Compound & Symmetry & System & Functional & Remark & Result \\
\hline
dissociation of adsorbed OH into adsorbed H and O on Al-terminated θ-CuAl$_{2}$(001) & - & - & rev-vdW-DF2 & this method missed its lab check & activation barrier relative to the adsorbed reactant 0.73 eV \\
gas-phase dissociation YCl2(OiPr) → YCl2 + OiPr & - & - & ωB97M-V//ωB97X-D3(BJ) & not checked against measurements & BDE(0 K) 5.14 eV \\
aluminum & Fm$\bar{3}$m, no. 225 & substitutional-interstitial Cu-B pair (Cu on the Al site), 108-site supercell, 3.59 Å apart, sharing 3 host neighbours, B beside 6 Al & RPBE on rescaled r²SCAN geometries & not checked against measurements; takes r2SCAN's k-mesh correction, which is too large for this functional; may not be converged with the k-mesh & E$_{b}$ (positive if bound) 0.057 eV \\
the gas-phase reaction P(OEt)3 + NH3 → P(NH2)(OEt)2 + EtOH & - & - & transition-state theory on CCSD(T)//PBE0-D3(BJ) & not checked against measurements; the barrier from the reactants' complex may be much higher & log10 of the reaction frequency per molecule (s⁻¹) in 100 Pa of co-reactant at 200 °C -21.8; log10 of the reaction frequency per molecule (s⁻¹) in 100 Pa of co-reactant at 300 °C -17.7; log10 of the reaction frequency per molecule (s⁻¹) in 100 Pa of co-reactant at 400 °C -14.7 \\
Cu(111) (clean surface) & - & reaction [C5H4N]* + Hf(NEtMe)4 → NEtMe* + [C5H4N]Hf(NEtMe)3* (Hf(NEtMe)4 = tetrakis(ethylmethylamido)hafnium) at a full inhibitor layer of pyridine (bound by pyridine → C5H4N* + ½ H2; 4.7 per nm²), less one molecule per cell,, 1.48 nm² cell, gas at 10 Pa & transition-state theory on rev-vdW-DF2//r²SCAN+rVV10 & not checked against measurements; a surface atom is drawn up, over an unknown barrier; from a constrained structure, not a true saddle; the final products' energy is unknown; with estimated vibrations & log10(r$_{net}$ / s⁻¹) per site at 150 °C, competing reactions neglected -28.1; log10(r$_{net}$ / s⁻¹) per site at 250 °C, competing reactions neglected -23.6; log10(r$_{net}$ / s⁻¹) per site at 350 °C, competing reactions neglected -20.4 \\
amorphous indium gallium zinc oxide with an atomic ratio of In:Ga:Zn = 1:3:2 & - & Ga atom (neighbours O at 1.82, 1.88 and 1.89 Å; nearest metal Zn at 3.05 Å; 1.66 Å from the defect) with the most spin in its sphere at an O vacancy (charge +1; the missing O was bonded to 2 Ga and 1 Zn; nearest metals Ga at 1.7 Å, Zn at 2.9 Å, Ga at 3.0 Å, Ga at 3.1 Å and Ga at 3.3 Å) & LAK on r²SCAN geometries & a learned potential made the glass; this form is never the stable one in HSE06 & N$_{s}$↑ − N$_{s}$↓ in the atom's PAW sphere 0.154 electrons; atomic p spin population (PAW sphere) 0.122 electrons; on-site d spin population (PAW sphere) -0.001 electrons \\
Si dangling bond (backed by one Ge, one O and one Si) with added SH near the interface of HfO2/SiO2 on Si0.75Ge0.25(001) strained to Si & - & 0.6 Å into the Si0.75Ge0.25 from interface 1, the upper (001) face of Si0.75Ge0.25 against SiO2 & HSE06 & one site in one model; the site was built around H, so may be tight; a lower structure may be missing; not checked against measurements & SH binding energy (positive = bound) vs. the free radical, charge state 0 before and after 2.73 eV; binding energy (positive if bound) relative to a free SH radical (Fermi level at the VBM of Si0.75Ge0.25) 2.46 eV; binding energy (positive if bound) relative to a free SH radical (Fermi level at mid-gap of Si0.75Ge0.25) 2.73 eV; binding energy (positive if bound) relative to a free SH radical (Fermi level at the CBM of Si0.75Ge0.25) 2.73 eV \\
α-gallium nitride & - & Al-for-Ga substitution paired with a vacancy on the Ga sublattice (AlGa–VGa), charge -3 & r2SCAN & such values missed their lab check & initial-state N 1s core-level binding energy shift relative to the pristine crystal for an atom 1.2 Å from the defect center -2.93 eV; initial-state N 1s BE shift vs. the perfect crystal (avg. of 2 atoms, 2.5 Å from defect center) -1.23 eV; initial-state N 1s BE shift vs. the perfect crystal (avg. of 2 atoms, 2.7 Å from defect center) -2.55 eV; initial-state N 1s core-level binding energy shift relative to the pristine crystal for an atom 3.4 Å from the defect center -1.20 eV; initial-state N 1s core-level binding energy shift relative to the pristine crystal for an atom 3.5 Å from the defect center -2.53 eV \\
gas-phase reaction Si(CH3)3(OCH3) + C6H5OH → Si(CH3)3(OC6H5) + CH3OH & - & second reactant: a molecular model of a phenolic hydroxyl; surface modeled: an oxidised carbon mask, or a resist & transition-state theory with Eckart tunneling on ωB97M-V//ωB97X-D3(BJ) & not checked against measurements & log10 of the high-pressure-limit rate constant (cm³ molecule⁻¹ s⁻¹) at 100 °C -32.1; log10 of the high-pressure-limit rate constant (cm³ molecule⁻¹ s⁻¹) at 200 °C -28.8; log10 of the high-pressure-limit rate constant (cm³ molecule⁻¹ s⁻¹) at 300 °C -26.6; log10 of the high-pressure-limit rate constant (cm³ molecule⁻¹ s⁻¹) at 400 °C -25.1 \\
gas-phase dissociation ZnMe(OH)⁻ → Zn(OH) + CH3⁻ & - & - & ωB97M-V//ωB97X-D3(BJ) & not checked against measurements; more diffuse functions might bind the anion more; the ion is at best metastable & reaction energy for dissociation at 0 K 2.95 eV \\
CsGa$_{7}$ & R$\bar{3}$m, no. 166 & r2SCAN structure & PBEsol + Boltzmann transport with a constant relaxation time & the same calculation in r2SCAN missed its lab check on Hall coefficients for a constant mean free path; a component's sign depends on the scattering that is assumed; so anisotropic that a polycrystal's value can lie far from the mean & ordinary Hall coefficient R$_{0}$ at 295 K in a weak field parallel to a (negative for electron-like carriers) -35.5 ×10⁻¹⁰ m³/C; normal Hall coefficient at 295 K in a weak magnetic field parallel to c (negative for n-type conduction) 14.6 ×10⁻¹⁰ m³/C; directional mean of the ordinary Hall coefficient for ω$_{cτ}$ ≪ 1 at 295 K (R$_{H}$ < 0 for electrons) -18.8 ×10⁻¹⁰ m³/C \\
oxidative addition reaction Ni(CO)$_{3}$ + CH$_{3}$OH → NiH(CH$_{3}$O)(CO)$_{3}$ in the gas phase & - & - & CCSD(T)//ωB97X-D3(BJ) & the same calculation in ωB97M-V missed its lab check on activation energies; a large T1 diagnostic; a far lower saddle may exist; its basis overbinds saddles with such heavy atoms, so the barrier is probably too low & ΔH‡(298 K) relative to separated reactants on the singlet surface 145.2 kJ mol⁻¹ \\
gas-phase reaction e + Co(CO)$_{2}$ → CO⁺ + Co(CO) + 2e & - & - & CCSD(T)//ωB97X-D3(BJ) & not checked against measurements & thermochemical onset at 0 K 15.94 eV \\
ZrO$_{2}$ (Pca2₁) doped with Ge at 6.25% of the cation sublattice & - & (111) film at -1% biaxial strain, one quasi-random Zr30Ge2O64 cell, single domain, axis 1 the long one and 3 along the polarization as counted from fluorite & LDA & not checked against measurements & elastic stiffness C$_{44}$ 81 GPa; elastic stiffness C$_{55}$ 80 GPa; elastic stiffness C$_{66}$ 118 GPa \\
fluorinated monoclinic HfO2(-111), with 18.3 F per nm² & - & one impact of a neutral 25 eV Ar atom, incident along the normal, aimed at a point 0.1 Å from the highest atom, which is F, on a line that passes 0.08 Å from F 1.8 Å above the top and 0.69 Å from Hf at the top, slab at 0 K, at the moment of the greatest force on the projectile & r2SCAN & not checked against measurements; one trajectory, not a mean & potential energy with respect to the substrate at rest and the projectile at infinite separation 12.07 eV \\
isolated neutral Br–Zr atom pair & - & lowest electronic state found, classical scattering by the repulsive part of the potential, by centre-of-mass energy & scalar-relativistic PBE0 & not checked against measurements & MTCS at 100 eV 4.84 Å²; MTCS at 300 eV 2.95 Å²; MTCS at 1000 eV 1.54 Å²; MTCS at 3000 eV 0.814 Å² \\
gas-phase dissociative electron attachment e⁻ + GeH(NMe2) → GeH⁻ + NMe2 & - & - & ωB97M-V//ωB97X-D3(BJ) & not checked against measurements & thermochemical onset at 0 K 2.21 eV \\
gas-phase dissociative electron attachment e⁻ + TaCl4(NEtMe) → TaCl3(NEtMe) + Cl⁻ & - & - & r²SCAN-D4//ωB97X-D3(BJ) & not checked against measurements & thermochemical onset at 0 K 0.31 eV \\
low-density amorphous structure of InGaZnO$_{4}$ at 5.53 grams per cubic centimetre & - & O atom (bonded to 3 In and 1 Zn at 1.92 to 2.33 Å), defect-free, quenched sample 8 & r²SCAN with semicore states & such values missed their lab check; a learned potential made the glass; the sign means little, as η is near 1 & NQCC C_Q for ¹⁷O -1.87 MHz \\
clean Si(001)-2×1 & - & reaction Si2H6(g) → Si2H5* + H* (dissociative adsorption) at the two atoms of one dimer (bare Si and bare Si), 2.36 nm² cell & r²SCAN+rVV10 & - & Si-Si bond length of the newly formed bond in the product 2.35 angstrom; d_H-Si (new bond, final state) 1.49 angstrom \\
gas-phase silylation Cu(P(CH3)3)(acac) + SiH4 → Cu(P(CH3)3)(SiH3) + Hacac & - & Hacac: acetylacetone (enol), acac: acetylacetonate & ωB97X-D3(BJ) & - & newly formed Cu–Si bond distance in product 1 2.30 angstrom; Mayer bond index for the Cu-Si bond formed in the first product 0.96; first product's Hirshfeld charge on copper 0.14 e; r(H–O) for the bond formed in the second product 1.01 angstrom; MBO of the newly formed H–O bond in product 2 0.86 \\
gas-phase reaction W(NMe2)5 → WH(NMe2)4 + MeN=CH2 & - & - & r²SCAN-D4//PBE0-D3(BJ) & not checked against measurements & enthalpy of reaction at 298 K 134.6 kJ mol⁻¹ \\
ZrNiP2 & P4/nmm & r2SCAN structure & r²SCAN+SOC + Boltzmann transport with a constant mean free path & not checked against measurements & transverse Lorentz-force magnetoresistance Δρ/ρ (mean over three axes, B × MFP = 100 T nm) 3.0 %; transverse Lorentz-force magnetoresistance Δρ/ρ (mean over three axes, B × MFP = 1000 T nm) 78 %; relative resistivity change from orbital motion in a longitudinal magnetic field, averaged over three axes at Bℓ = 100 T nm 1.7 %; relative resistivity change from orbital motion in a longitudinal magnetic field, averaged over three axes at Bℓ = 1000 T nm 20 % \\
gas-phase reaction WOBr3 → WOBr2 + Br & - & - & ωB97M-V//PBE0-D3(BJ) & not checked against measurements; a ground state's spin is unsure & enthalpy of reaction at 298 K 287.6 kJ mol⁻¹ \\
AlN(10$\bar{1}$0), bare before modification, with each of 4.3 N per nm² replaced by 3 Cl & - & 0.93 nm² cell & r²SCAN+rVV10 & a rebuilt layer, which a real surface needn't reach & E$_{vac}$(modified) − E$_{vac}$(unmodified), each relative to the potential deep in the slab 1.99 eV \\
the reaction Rh(acac)(CO)2* → Rh(CH3C(O)CHC(CH2)O)(CO)2* + H* on Rh(111) precovered with 10.2 H per nm² & - & 1.57 nm² cell, acac: acetylacetonate & harmonic transition-state theory on r²SCAN+rVV10//rev-vdW-DF2 & the same calculation in rev-vdW-DF2 missed its lab check on clean surfaces' barriers; the slab's lower magnetic state isn't used; may be too fast, as any rise to the separated fragments isn't counted & 200 °C forward rate constant, log10(k/s⁻¹) 10.1; 300 °C forward rate constant, log10(k/s⁻¹) 10.5; 400 °C forward rate constant, log10(k/s⁻¹) 10.8; log10 of the reactive sticking probability at 300 °C, assuming no blocking by the layer 0.0 \\
H$_{2}$O$_{2}$ on the α-cristobalite SiO$_{2}$(101) facet with 4.9 Si–CH$_{3}$ moieties per nm² & - & coverage 0.61 per nm², intact & RPBE-D3//r²SCAN+rVV10 & not checked against measurements & E$_{ads}$ (negative for stable adsorption) -0.40 eV \\
Ca$_{2}$In & Pnma, no. 62 & r2SCAN structure, axes b < a < c & PBEsol & - & v$_{F}$ (Fermi-surface average) 2.81 ×10⁵ m/s \\
dititanium nitride & P4$_{2}$/mnm, no. 136 & W-for-Ti substitution (WTi), rich limits set by the pure elements or spontaneous vacancies, ignoring other compounds & r2SCAN & not checked against measurements & W impurity formation energy in the Ti-rich limit, referenced to bulk W 1.62 eV; W impurity formation energy in the N-rich limit, referenced to bulk W -0.58 eV \\
the reactant complex of the gas-phase abstraction AlH(CH3)2 + NH2 → AlH(CH2)(CH3) + NH3 & - & doublet & r²SCAN-D4//ωB97X-D3(BJ) & not checked against measurements & relative enthalpy ΔH at 298 K (isolated reactants taken as zero) -148.2 kJ mol⁻¹ \\
cobalt monosilicide & P2$_{1}$3, no. 198 & free-standing (100) slab, 0.66 nm thick,, 12 atomic layers, both faces Co/Si-terminated and cut 0.87 Å above the next Co/Si layer, with 5.2 H atoms/nm² adsorbed in an ordered layer on the top face & RPBE on rescaled r²SCAN geometries & not checked against measurements & energy of adsorption per hydrogen atom from 1/2 H$_{2}$, negative when bound, neglecting zero-point vibrations -0.02 eV \\
Hf$_{0.5}$Zr$_{0.5}$O$_{2}$ with the monoclinic P21/c structure and dual cation substitution by La (6.25%) and Ta (6.25%) & - & clamped to the polar phase's (001) plane at -2% biaxial strain, in its own lowest orientation, one quasi-random Hf14Zr14La2Ta2O64 cell & r²SCAN+rVV10 & not checked against measurements & orientationally averaged static dielectric constant, clamped cell 19.9; ε$_{⊥}$ at constant strain (long axis ∥ film normal, twofold axis in the film plane) 16.2; direction-averaged optical permittivity 4.78; minimum principal static dielectric constant (clamped, constant strain) 16.1; intermediate principal component of the static permittivity tensor (clamped) 20.3; maximum principal static dielectric constant, strain-clamped 23.4 \\